The (011) face of Ti5P3 (Pnma, No. 62) was studied in r²SCAN, where its surface energy equals 1.6 J/m2.
Within r²SCAN, the (331) face of RbAlO2 (Fd-3m, No. 227) is found to have a surface energy of 1.2 J/m2.
Within r²SCAN, the (10-1) face of Cs2SiB4O9 (C2, No. 5) is found to have a surface energy of 0.7 J/m2.
Within r²SCAN, the (001) surface of LaCoSb2 (P4/nmm) is found to have a surface energy of 0.9 J/m2.
The (21-31) face of Zr6NiGa2 (P-62m, No. 189) was studied in r²SCAN, where its surface energy equals 1.9 J/m2.
The (211) face of S8O (Pca2_1, No. 29) was studied in r2SCAN+rVV10, where its surface energy equals 0.2 J/m2.
The (122) face of Pd3Au13 (Amm2, No. 38) was studied in r²SCAN, where its surface energy equals 1.1 J/m2.
The (110) face of HgZn7Sn8As16 (I-4, No. 82) was studied in r²SCAN, where its surface energy equals 0.8 J/m2.
Within r²SCAN, the (110) surface of LiAsSe2 (Cc) is found to have a surface energy of 0.2 J/m2.
The (101) face of Zn2BeO3 (Cc, No. 9) was studied in r²SCAN, where its surface energy equals 1.2 J/m2.
The (001) face of InI2Br (P1, No. 1) was studied in r2SCAN+rVV10, where its surface energy equals 0.1 J/m2.
Within r²SCAN, the (10-11) face of InZr4N3 (P6_3/mmc, No. 194) is found to have a surface energy of 1.9 J/m2.
Within r²SCAN, the (0001) face of TiNi3-type ThPd3 is found to have a surface energy of 1.3 J/m2.
Within r²SCAN, the (10-11) face of Sr3ZnNb2O9 (P-3m1, No. 164) is found to have a surface energy of 1.1 J/m2.
The (001) surface of Y5Ag2Bi (I4/mcm) was studied in r2SCAN+rVV10, where its surface energy equals 1.1 J/m2.
The (100) surface of LuRh3B (Pm-3m) was studied in GGA-PBEsol, where its surface energy equals 2.4 J/m2.